First-principles data

| compound | space group | system | method | result |
|---|---|---|---|---|
| LaAl2 | P4/nmm | - | DFT (r2SCAN) | total magnetic moment per atom 0.25 μB/atom |
| tetragonal Ba2ZnGe2OSe2S4 | P-421m, #113 | - | DFT (r2SCAN) | volume 26.0 Å3/atom |
| tetragonal KW2As2 | I4/mmm, #139 | (001)-oriented surface | DFT (r2SCAN) | work function 1.70 eV |
| trigonal LuYO2S | P3m1, #156 | - | DFT (r2SCAN) | D_calc 6.85 g cm⁻³; E_hull (compound itself excluded from the hull) 4 meV atom⁻¹; energy of cohesion 6.90 eV/atom |